When HfCu4Zn5 [P4/mmm] is calculated with r²SCAN, the intensity reflection coefficient at 450 nm is 42 %, the intensity reflection coefficient at 550 nm is 63 %, the intensity reflection coefficient at 633 nm is 81 % and the intensity reflection coefficient at 650 nm is 83 %.
When Mn<sub>3</sub>Ta<sub>2</sub>V [P4/mmm] is calculated with r²SCAN, the intensity reflection coefficient at 450 nm is 61 %, the intensity reflection coefficient at 550 nm is 61 %, the intensity reflection coefficient at 633 nm is 63 % and the intensity reflection coefficient at 650 nm is 63 %.